DFT results

With GGA-PBEsol, we obtain for the neutral lithium interstitial (Li_{i}) in InGa5P6 (Pm) (24-atom cell, chemical potentials of the pure elements) a defect formation enthalpy ΔHf of 0.46 eV.

With GGA-PBEsol, we obtain for a neutral Cu interstitial in Cs2AgIrCl6 (Fm-3m) (30-atom cell, from the pure elements) a defect formation enthalpy ΔHf of 1.54 eV.

With r²SCAN, we obtain for the neutral copper interstitial (Cu_{i}) in BaCeN2 (P6_3/mmc) (32-atom cell, chemical potentials of the pure elements) (remark: doubtful: it includes the strain energy of another functional's geometry) a defect formation enthalpy ΔHf of 3.19 eV.

Calculations on a neutral Ge interstitial in HfNiGe2 (P4/nmm) (32-atom cell, from the pure elements) with GGA-PBEsol yield a defect formation enthalpy ΔHf of 2.98 eV.

Calculations on a neutral aluminum-on-phosphorus antisite defect (Al_{P}) (site 5 of 7) in InGaAl5P7 (R3m) (42-atom cell, chemical potentials of the pure elements) with BEEF-vdW (remark: doubtful: it includes the strain energy of another functional's geometry) yield a defect formation enthalpy ΔHf of 4.21 eV.

With mBEEF, we obtain for a neutral calcium-on-lanthanum antisite defect (Ca_{La}) in CaLa6Te8 (I4/mmm) (30-atom cell, chemical potentials of the pure elements) (remark: doubtful: it includes the strain energy of another functional's geometry) a defect formation enthalpy ΔHf of -0.01 eV.

With r2SCAN+D3(BJ), we obtain for a neutral tungsten-on-titanium antisite defect (W_{Ti}) in W2TiMoS8 (P3m1) (48-atom cell, chemical potentials of the pure elements) a defect formation enthalpy ΔHf of 1.88 eV.

Calculations on a neutral O interstitial in AuGaTe2 (I-42d) (32-atom cell, from the pure elements) with BEEF-vdW (remark: doubtful: it includes the strain energy of another functional's geometry) yield a defect formation enthalpy ΔHf of -0.90 eV.